Calculated properties

Crystal  Symmetry  System  Theory  Atomic volume [Å³ per atom]
orthorhombic Si₈CGe₇  Amm2  -2% uniaxial deformation along [100]  PET-MAD-S 1.6 (machine-learned potential)  19.4
cubic MgLi₆F₈  Fm3̄m  -  DFT-PBE  9.8
CsCl-type CsBr  Pm-3m  at 6 GPa  r2SCAN+D3(BJ)  32.0
hexagonal ordered InGa₀.₅Al₀.₅O₃  P6̄m2  -  DFT-PBEsol  11.2